Simulation summary

- BaSiGe in P213: HSE06 mixing energy relative to BaSi$_{2}$ and BaGe$_{2}$ in the P4332 structure 12.09 meV per atom
- Ba$_{4}$Si$_{5}$Ge$_{3}$ in R3, No. 146: HSE06 mixing energy relative to BaSi$_{2}$ and BaGe$_{2}$ in the P4332 structure 7.93 meV per atom